Calculated properties

ωB97M-V//ωB97X-D3(BJ) predicts that SiFClBr$_2$ → SiFClBr + Br (gas phase) (remark: not checked against measurements) has a bond dissociation energy at 0 K of 3.97 eV.
B2GP-PLYP-D3(BJ)//ωB97X-D3(BJ) predicts that the gas-phase dissociative ionization e⁻ + SiF4(py) → SiF3(py)⁺ + F + 2 e⁻ (py: pyridine) (remark: not checked against measurements) has a thermochemical threshold energy at 0 K of 11.39 eV.
r²SCAN-D4//ωB97X-D3(BJ) gives gaseous Sb(OMe)2 (name: dimethoxoantimony) (remark: not checked against measurements) a vertical ionization energy of 7.59 eV, an adiabatic ionization energy of 6.96 eV, a vertical electron affinity of 0.84 eV, an adiabatic electron affinity of 1.10 eV and an anion vertical detachment energy of 1.20 eV.
RPBE//r²SCAN+rVV10 predicts that an inhibitor layer of trichloro(propyl)silane (bound by Si(nPr)Cl3 → SiC3H7Cl* + 2 Cl*) on clean (0001) surface of ruthenium (1.57 nm² cell) (remark: r2SCAN+rVV10 missed its lab check on layers' densities and losses; the first product reacted further) has a saturation coverage (until sites run out or further molecules gain over 1.0 eV less than the first) of 1.3 molecules per nm².
r²SCAN with HSE06 band edges predicts that Ta in an interstitial position in FeSi-type ruthenium monosilicide (in the growth that favours it most, with chemical potentials relative to the elements of -0.8 eV for Ta) (remark: an unsure finite-size correction; a lower state may be missing; the defect may not keep this charge in a larger cell; not checked against measurements) has a formation energy with Fermi level at valence band top (charge -1) of 7.45 eV.
r2SCAN meta-GGA gives an O atom (bonded to 2 In and 2 Zn; 3.38 Å from the defect) at interstitial H (charge -1; as a hydroxyl; nearest metals Zn at 2.1 Å, In at 2.5 Å, In at 2.5 Å, In at 2.6 Å and In at 3.2 Å) in amorphous indium zinc oxide with an atomic In:Zn ratio of 5:1 (remark: not checked against measurements; a learned potential made the glass; it may ionize in a larger cell; metals trap two of the electrons, and in HSE06 such forms are almost never as stable as charge +1; without the cell's charged background, about 0.2 eV higher per unit of positive charge; with the core hole its sign may differ) an initial-state O 1s binding-energy shift (relative to its element's mean in the defect-free film) of 0.36 eV and an initial-state O 1s binding-energy shift (relative to the same atom without the defect) of -0.15 eV.
r²SCAN-D4//PBE0-D3(BJ) predicts that the gas-phase reaction Hf(NEt2)(OMe)3 → Hf(NHEt)(OMe)3 + C2H4 (remark: not checked against measurements) has a reaction enthalpy at 298 K of 81.2 kJ/mol.
r2SCAN meta-GGA predicts that an O atom (bonded to 2 In and 1 Ga; 3.09 Å from the defect) at an O vacancy (charge 0; the missing O was bonded to 1 In and 2 Ga; nearest metals Ga at 1.4 Å, Ga at 1.5 Å, In at 2.3 Å, In at 3.3 Å and In at 3.7 Å) in amorphous InGaZnO$_4$ generated with a cooling rate of 270 K/ps (remark: not checked against measurements; a learned potential made the glass; includes a lasting rearrangement of the glass; with the core hole its sign may differ) has an initial-state O 1s binding-energy shift (relative to its element's mean in the defect-free film) of -0.24 eV and an initial-state O 1s binding-energy shift (relative to the same atom without the defect) of -0.08 eV.
rev-vdW-DF2 predicts that the band of the Si-O stretch of OH bonded to Si (mixed with the bend of OH bonded to Si; wag of SiH2 bonded to two O; the lower in wavenumber of 2 such; one mode per cell) at the reacting site after the step O-H* + O-SiH3* → (O)2SiH2* + H2 (earlier: SiH3(NiPr2) binds at O-H and loses NiPr2 as HNiPr2) on amorphous SiO$_2$ surface with 4.1 OH groups per nm² (1.5 nm² cell) (remark: one small patch, and a learned potential made the glass; the product may have lower forms) has a mean length of the stretching bonds of 1.619 Å.
PBEsol ΔSCF on r²SCAN+rVV10 geometries gives a C atom (in C2H6N; bonded to 3 H and N, and to La of the surface) of the adsorbed product of the step SiMe3(NMe2) → SiMe3* + NMe2* on bare h-La$_2$O$_3$(0001) (coverage 0.83 per nm²) (remark: its lab check passed, but had no case like this; the product may have lower forms; a little less sure, as it converged slowly) a core-level C 1s binding energy (from the vacuum level of the adsorbate-free surface, calibrated to one measured line) of 290.24 eV.
harmonic transition-state theory on optB88-vdW//rev-vdW-DF2 gives the surface reaction CH$_3$CHC_ads → CH$_2$CHC_ads + H_ads on single-crystal Rh(111) (remark: the same calculation in rev-vdW-DF2 missed its lab check on barriers) a log10 of the forward rate constant in s⁻¹ (200 °C) of 5.3, a log10 of the forward rate constant in s⁻¹ (300 °C) of 6.6, a log10 of the forward rate constant in s⁻¹ (400 °C) of 7.5 and a log10 of the backward rate constant in s⁻¹ (300 °C, per site at unit coverages) of 7.4.
DFT (PBEsol) predicts that a 2-atom Ru cluster on bare tetragonal W2N(001), of the β-Mo2N type (lowest flat-lying form) (remark: the surface is metastable, as it has a lower form) has a shortest Ru-Ru distance within the cluster of 2.87 Å, a shortest distance to a surface N atom of 1.93 Å, a net Bader charge on the cluster of -0.76 e, a net Hirshfeld spin moment on the cluster of 0.0 μB and an adhesion energy against the free cluster frozen in this shape (positive if bound) of 10.73 eV.
HSE06 at r²SCAN's lattice gives N in an interstitial position in monoclinic hafnium dioxide (charge 0, at a 3-fold site of O, C1 symmetry) a bond length N-O (at the defect) of 1.379 Å.
PBEsol (partly with r²SCAN force constants) + T-matrix and Boltzmann transport predicts that Cr at a substitutional site in diamond (carbon) (neutral, 2 unpaired electrons, 1e20 defects/cm³) (remark: the same calculation in r2SCAN missed its lab check; leaves out scattering by the defect's spin or reorientation; from a small supercell, whose images affect the defect strongly) has a mean phonon-defect scattering rate from the mass change alone (4 THz) of 0.62 ns⁻¹, a mean phonon-defect scattering rate from the mass change alone (6 THz) of 4.5 ns⁻¹, a mean phonon-defect scattering rate from the mass change alone (8 THz) of 27 ns⁻¹, a mean phonon-defect scattering rate from the mass change alone (12 THz) of 330 ns⁻¹, a mean phonon-defect scattering rate from the mass change alone (16 THz) of 88 ns⁻¹ and a mean phonon-defect scattering rate from the mass change alone (24 THz) of 75 ns⁻¹.
ωB97X-D3(BJ) predicts that gaseous IrCp(CO)(SMe2) (name: carbonyl(cyclopentadienyl)(dimethyl sulfide)iridium) has a zero-point energy of 4.694 eV.
ωB97M-V//r²SCAN+rVV10 with a CCSD(T) cluster correction predicts that the reaction Si3H8(g) + H* → Si2H5* + SiH4(g) (exchange with a surface group; the molecule's Si atom gives one of its own H atoms to the leaving group, and takes the surface's) at a surface Si atom on H-covered Si(110) (1.25 nm² cell) (remark: not checked against measurements) has an activation barrier (from the adsorbed state) of 1.84 eV, a transition-state energy (relative to the separated reactants) of 1.44 eV, a reverse barrier (from the adsorbed products) of 1.93 eV and an overall barrier (largest rise from any state to a later one, desorption included) of 1.84 eV.